## 4H-carborundum (space group P6₃mc), Se incorporated on the C sublattice, 4H polytype, hexagonal C site, neutral charge state, defect concentration 1 × 10²⁰ cm⁻³, orientationally averaged
HSE06 (partly with r2SCAN force constants) + T-matrix and Boltzmann transport results
remark: the same calculation in r2SCAN missed its lab check; from a small supercell, whose images affect the defect strongly
reduction of the lattice thermal conductivity at 300 K: 63 %
added thermal resistivity at 300 K: 3.6 m K/kW